Computed values

Compound  System  Theory  Remark  Zero-point correction to the reaction energy (to the separated products) [eV]
Cl-covered Ru(0001) (6.0 Cl atoms per nm² on the terrace)  etch step *RuOCl + *Cl → RuOCl2(g) (the Ru is an adatom, and takes Cl from the terrace), 1.01 nm² surface cell  r2SCAN+rVV10  the open-shell product is less sure  -0.03